Calculated properties

Q: What does r²SCAN+rVV10 give for R-3m Ti5Al2C3(0001) on P63mc GaN(0001)A, fit 2?
A: The minimum interfacial distance is 1.97 angstrom and the interface dipole (ID) is -1.39 eV.

Task: estimate the r²SCAN+rVV10 result for the trigonal PtSe$_2$(0001)/tetragonal AlInAs$_2$(100) [zincblende (110)] interface.
Answer: minimum interfacial distance 3.21 angstrom and interface dipole (ID) 0.180 eV